Computed values

At the DFT (r2SCAN) level, 99Ru Mössbauer spectroscopy of Ag2PdRuF8 (P-1) shows an isomer shift against Ru metal (Ru) of -0.39 mm/s, a quadrupole coupling (Ru) of 1.31 mm/s, a field gradient Vzz (Ru) of 17.0 ×10²¹ V/m² and a field gradient's asymmetry (Ru) of 0.69.

At the DFT (r2SCAN) level, the 99Ru Mössbauer spectrum of Sr3Fe2RuO9 (P-3m1) shows an isomer shift against Ru metal (Ru) of 0.08 mm/s and a quadrupole coupling (Ru) of 0.00 mm/s.

According to DFT (r2SCAN), the 99Ru Mössbauer spectrum of BaRuZn3 (Imma) has an isomer shift against Ru metal (Ru) of -0.27 mm/s, a quadrupole coupling (Ru) of 0.31 mm/s, a field gradient Vzz (Ru) of 4.03 ×10²¹ V/m² and a field gradient's asymmetry (Ru) of 0.02.

At the DFT (r2SCAN) level, 99Ru Mössbauer spectroscopy of WMn4Ru (F-43m) shows an isomer shift against Ru metal (Ru) of -0.13 mm/s, a quadrupole coupling (Ru) of -0.11 mm/s, a field gradient Vzz (Ru) of -1.45 ×10²¹ V/m² and a field gradient's asymmetry (Ru) of 0.00.

According to DFT (r2SCAN), 99Ru Mössbauer spectroscopy of Sc8Ru2Au (Imm2) has an isomer shift against Ru metal (Ru) of 0.18 mm/s, a quadrupole coupling (Ru) of 0.76 mm/s, a field gradient Vzz (Ru) of 9.86 ×10²¹ V/m² and a field gradient's asymmetry (Ru) of 0.17.

At the DFT (r2SCAN) level, the 99Ru Mössbauer spectrum of ZnRuTaO6 (P42nm) shows an isomer shift against Ru metal (Ru) of 0.04 mm/s, a quadrupole coupling (Ru) of 0.09 mm/s, a field gradient Vzz (Ru) of 1.20 ×10²¹ V/m² and a field gradient's asymmetry (Ru) of 0.73.

According to DFT (r2SCAN), 99Ru Mössbauer spectroscopy of RuGa6 (Cmcm) has an isomer shift against Ru metal (Ru) of -0.54 mm/s, a quadrupole coupling (Ru) of -0.16 mm/s, a field gradient Vzz (Ru) of -2.09 ×10²¹ V/m² and a field gradient's asymmetry (Ru) of 0.39.

According to DFT (r2SCAN), the 99Ru Mössbauer spectrum of La2Mg3Ru2 (C2/m) has an isomer shift against Ru metal (Ru) of 0.12 mm/s, a quadrupole coupling (Ru) of 0.35 mm/s, a field gradient Vzz (Ru) of 4.58 ×10²¹ V/m² and a field gradient's asymmetry (Ru) of 0.17.